DFT results

Within GGA-PBEsol, monoclinic Br1 Cl4 Cs2 I1 Th1 (Cm, no. 8) (remark: doubtful) is found to have a harmonic average of the effective mass of holes over crystal directions of 4.583 m₀.
tetragonal cesium potassium sodium telluride (CsKNa₂Te₂) (P4mm, no. 99) was studied in mBJ (remark: doubtful), where its harmonic average of the effective mass of holes over crystal directions equals 1.323 m₀.
Within GGA-PBEsol, hexagonal sodium strontium phosphide (NaSrP) (P-62m, no. 189) (lattice fixed to that of NaBaP) is found to have a harmonic average of the effective mass of holes over crystal directions of 0.278 m₀.
monoclinic cesium beryllium chloride (CsBe₂Cl₅) (C2, no. 5) was studied in r²SCAN (remark: doubtful), where its harmonic average of the effective mass of holes over crystal directions equals 2.259 m₀.
Within mTASK, trigonal Ge1 S5 Se1 Sn2 (P3m1, no. 156) is found to have a harmonic average of the effective mass of holes over crystal directions of 0.735 m₀.
hexagonal cesium zinc arsenide (CsZnAs) (P6₃/mmc, no. 194) was studied in r²SCAN, where its harmonic average of the effective mass of holes over crystal directions equals 0.131 m₀.
Within r2SCAN+D4, triclinic magnesium zinc cadmium oxide (MgZnCdO₃) (P1, no. 1) is found to have a harmonic average of the effective mass of holes over crystal directions of 0.801 m₀.
orthorhombic Cu2 O6 Si1 Sn1 (Pmm2, no. 25) was studied in v2-sregTM (remark: not the ground state), where its harmonic average of the effective mass of holes over crystal directions equals 1.801 m₀ and its largest local magnetic moment (spin contribution) equals 0.666 μB.
NaGaSnO4 (I-4) was studied in revTPSS, where its harmonic average of the effective mass of holes over crystal directions equals 1.235 m₀.
Within r²SCAN, tetragonal potassium rubidium sulfide (KRbS) (P4₂/mmc, no. 131) is found to have a harmonic average of the effective mass of holes over crystal directions of 2.676 m₀.
monoclinic Ga2 Li2 S3 Se1 (C2, no. 5) was studied in r²SCAN, where its harmonic average of the effective mass of holes over crystal directions equals 0.607 m₀, its highest zone-center phonon frequency of the computed cell equals 375.9 1/cm and its mixing energy relative to LiGaS₂ and LiGaSe₂ in the I-42d structure equals 3.571 meV atom⁻¹.
monoclinic lutetium copper silver oxide (Lu₃Cu₂AgO₆) (C2/m, no. 12) was studied in TASK (remark: doubtful), where its harmonic average of the effective mass of holes over crystal directions equals 4.634 m₀.